First-principles data

Cd5S3Se2 (I-4m2) was studied in Stillinger-Weber (force field) (remark: without LO-TO splitting), where its highest zone-center phonon frequency equals 378 cm-1.